Calculated properties

near-interface C_O plus F in an a-SiO2/a-InGaZnO4 stack, distance from interface 1 into the amorphous InGaZnO4: 4.0 Å
functional: r2SCAN
remark: one site in one model; includes a wider rearrangement of the stack; an unsure charge correction; not checked against measurements
energy gain on capture of a free F atom (positive if bound) without change of the charge state +5: 6.43 eV
fluorine binding energy (positive when bound, relative to the free atom) for E_F at the top of the valence band of amorphous InGaZnO4: 3.42 eV
detachment energy of fluorine as a free atom when the Fermi level lies at midgap of amorphous InGaZnO4: 4.18 eV
energy gain on capture of a free F atom (positive if bound), Fermi level at the a-InGaZnO4 conduction band minimum: 4.74 eV